DFT results

At the DFT-PBEsol level, Sn on the As site (Sn_As) (site 1 of 2) in In₃As₂Sb (P6₃mc, no. 186) (1 in 12) shows a theoretical energy gap between occupied and unoccupied states of 0.000 eV.